Simulation summary

| Compound | Symmetry | Functional | Harmonic mean of the directional hole effective masses [m_0] |
|---|---|---|---|
| In6MoO12 | #148 | GGA-PBEsol | 8.902 |